InGaZnO$_4$ in the amorphous phase, O atom (bonded to 3 In and 1 Zn; 2.80 Å from the defect) at an O vacancy holding two H (charge 0; as two H on metals; the missing O was bonded to 2 In, 1 Ga and 1 Zn; nearest metals Ga at 2.1 Å, In at 2.2 Å, Zn at 2.3 Å, In at 2.5 Å and Zn at 3.2 Å) by r²SCAN (remark: such values missed their lab check; a learned potential made the glass) => quadrupole coupling C_Q of ¹⁷O -1.30 MHz, field-gradient asymmetry η 0.89